First-principles data

Crystal, Symmetry, Theory, Result
manganese platinum telluride Mn3PtTe8, "R-3m, #166", r²SCAN+SOC, orbital moment per Mn atom (M ∥ c) 0.053 μ_B
strontium iron fluoride SrFeF5, "Cm, #8", r²SCAN+SOC, orbital moment μL of Fe for spins parallel to [−0.57 0.19 1] 0.011 μ_B; orbital moment μL of Fe for spins parallel to [0.56 −0.22 1] 0.011 μ_B
MnCrTiO6, P42nm, r²SCAN+SOC, orbital moment per Mn atom (M ∥ c) -0.014 μ_B; orbital moment of Mn for a-axis magnetisation -0.014 μ_B; orbital moment of Cr for a-axis magnetisation -0.027 μ_B
Sc-Co-Ga compound ScCoGa, "P-62m, #189", r²SCAN+SOC, orbital moment per Ga atom (M ∥ c) 0.000 μ_B; orbital moment of Ga for a-axis magnetisation -0.002 μ_B
iron platinum antimonide FePt5Sb, "P4/mmm, #123", r²SCAN+SOC, orbital moment per Fe atom (M ∥ c) 0.072 μ_B; orbital moment of Fe for a-axis magnetisation 0.064 μ_B
Mn-Fe compound MnFe5, "Cm, #8", r²SCAN+SOC, orbital moment μL of Mn for spins parallel to [0.39 0 1] 0.001 μ_B; μ_orb of Mn (spins ∥ [3 0 −2]) 0.002 μ_B
cesium manganese thorium sulfide CsMnThS3, "Cmcm, #63", r²SCAN+SOC, Mn orbital magnetic moment (spin quantization axis along b) 0.045 μ_B; Th orbital magnetic moment (spin quantization axis along b) -0.060 μ_B; orbital moment per Mn atom (M ∥ c) 0.012 μ_B; orbital moment per Th atom (M ∥ c) -0.026 μ_B
Hf2MoCo, P4/mmm, r²SCAN+SOC, orbital moment per Hf atom (M ∥ c) -0.010 μ_B; orbital moment of Hf for a-axis magnetisation -0.013 μ_B
Nb-Fe-Ir compound Nb14FeIr, "P4/mmm, #123", r²SCAN+SOC, orbital moment per Fe atom (M ∥ c) 0.061 μ_B; μ_orb of Fe (spins ∥ [110]) 0.063 μ_B; μ_orb of Ir (spins ∥ [110]) 0.013 μ_B
Zr2MnAl, P4/mmm, r²SCAN+SOC, orbital moment per Zr atom (M ∥ c) -0.014 μ_B; orbital moment per Mn atom (M ∥ c) -0.003 μ_B; orbital moment of Zr for a-axis magnetisation -0.009 μ_B; orbital moment of Mn for a-axis magnetisation 0.002 μ_B
Ti-Co-Ni compound Ti2CoNi, "P4/mmm, #123", r²SCAN+SOC, orbital moment per Ti atom (M ∥ c) -0.004 μ_B; orbital moment per Co atom (M ∥ c) 0.047 μ_B; Ti orbital magnetic moment (spin quantization axis along b) -0.015 μ_B
MnRh4Zn2Sn, P4/mmm, r²SCAN+SOC, Mn orbital magnetic moment (spin quantization axis along b) 0.023 μ_B; Rh orbital magnetic moment (spin quantization axis along b) -0.005 μ_B; orbital moment per Mn atom (M ∥ c) 0.024 μ_B
antiperovskite Mn3RhN, Pm-3m, r²SCAN+SOC, orbital moment per Mn atom (M ∥ c) 0.014 μ_B; orbital moment per Rh atom (M ∥ c) 0.017 μ_B; orbital moment of Mn for a-axis magnetisation 0.013 μ_B
Ca-Co-Ga compound Ca2CoGa3, "P63/mmc, #194", r²SCAN+SOC, orbital moment per Ga atom (M ∥ c) 0.000 μ_B; μ_orb of Ga (spins ∥ [120]) -0.002 μ_B
lanthanum iron rhodium germanide LaFeRhGe2, "I-4m2, #119", r²SCAN+SOC, μ_orb of Fe (spins ∥ [110]) 0.086 μ_B; μ_orb of Rh (spins ∥ [110]) 0.019 μ_B
zinc scandium chromium sulfide ZnScCrS4, "Imma, #74", r²SCAN+SOC, Cr orbital magnetic moment (spin quantization axis along b) -0.016 μ_B; orbital moment per Cr atom (M ∥ c) -0.019 μ_B
lead vanadium bromide Pb3VBr8, "R-3m, #166", r²SCAN+SOC, orbital moment μL of V for spins parallel to [0.42 −0.42 1] -0.018 μ_B; μ_orb of V (spins ∥ [4 −4 −1]) -0.017 μ_B
yttrium cobalt tin germanide YCo4Sn4Ge2, "I-42m, #121", r²SCAN+SOC, orbital moment per Y atom (M ∥ c) 0.004 μ_B; orbital moment per Co atom (M ∥ c) 0.019 μ_B; orbital moment of Y for a-axis magnetisation -0.002 μ_B; orbital moment of Co for a-axis magnetisation 0.020 μ_B
Li8CoO6, P63cm, r²SCAN+SOC, orbital moment per Co atom (M ∥ c) 0.037 μ_B; orbital moment of Co for a-axis magnetisation 0.038 μ_B
Sr2Mn2CuAs2O2, "I-4m2, #119", r²SCAN+SOC, orbital moment per As atom (M ∥ c) 0.005 μ_B
Fe-Co compound Fe2Co3, "C2/m, #12", r²SCAN+SOC, μ_orb of Fe (spins ∥ [203]) 0.053 μ_B; Fe orbital magnetic moment (spin quantization axis along b) 0.053 μ_B
lithium aluminum chromium sulfide LiAlCr4S8, "F-43m, #216", r²SCAN+SOC, orbital moment per Cr atom (M ∥ c) -0.016 μ_B
La-Fe-Ga compound LaFe2Ga, "Pmma, #51", r²SCAN+SOC, orbital moment per La atom (M ∥ c) -0.009 μ_B; orbital moment per Ga atom (M ∥ c) -0.002 μ_B; orbital moment of La for a-axis magnetisation -0.010 μ_B; orbital moment of Ga for a-axis magnetisation -0.003 μ_B
Fe-Rh-Ir compound FeRh3Ir4, "C2/m, #12", r²SCAN+SOC, orbital moment μL of Fe for spins parallel to [0.06 0 1] 0.099 μ_B; orbital moment μL of Fe for spins parallel to [1 0 0.15] 0.067 μ_B